Formula  Space group  System  Method  Remark  Result  experimental value
Cu₂ZnGeTe₄  I4̄  (110) biaxial strain, ε = -0.5%  HISS  -  average volume per atom 27.0 Å3/atom  -
RbInSnBr₆  P312  -  HSE  -  calculated direct gap Eg,dir 3.168 eV  -
YAgSe₂  P3̄m1  -  GGA-PBEsol  -  effective mass of electrons 0.42 mₑ  -
B3 magnesium selenide  -  -  HSE06+BSE  -  n at 589 nm including e–h interaction 2.388  MgSe (phase not stated): refractive index = 2.42 (at 589 nm)
CaRu₂Ge₂  I4/mmm  -  GGA-PBEsol  -  calculated band gap 0.00 eV  -
IrAgSn4  P4/mmm  -  GGA-PBEsol  -  density of states within about 0.2 eV of the Fermi energy 0.396 states/eV per atom; direction-averaged Drude plasma frequency 5.320 eV; ωp (basal plane) 4.991 eV; product of resistivity and electron mean free path, averaged over directions 14.34 10⁻¹⁶ Ω m²; basal-plane resistivity scaling figure of merit (ρ0λ) 16.78 10⁻¹⁶ Ω m²; (ρλ)_c 11.11 10⁻¹⁶ Ω m²  -
TiWSi  P4/nmm  -  HSE  -  enthalpy of formation -0.43 eV/atom  -
Y₂SnSe₄  C2/m  -  TASK  -  direction-averaged hole mass mh (harmonic mean) 0.481 mₑ  -
TaRuNiCu  Pmmm  (001) biaxial strain, ε = -1.6%  LAK  -  density of states within about 0.2 eV of the Fermi energy 0.187 states/eV per atom; average vF 4.228 10⁵ m/s  -
Zr₃HfCN₃  Amm2  lattice parameters set to Zr₃NbCN₃ values  HSE  doubtful: the k-mesh, or the interpolation on it, may be too coarse  density of states within about 0.2 eV of the Fermi energy 0.240 states/eV per atom  -
Pb2SiC3  P3m1  -  r²SCAN  -  density of states within about 0.4 eV of the Fermi energy 0.110 states/eV per atom; maximum zone-centre vibrational frequency of the computational cell 866.4 cm-1  -
Pt₃Au₅  R3̄m  -  r²SCAN  -  density 19.64 g cm⁻³; lattice parameter along the a axis 5.676 Å; ⟨dNN⟩ (Au site, 12-fold coordination) 2.864 Å  -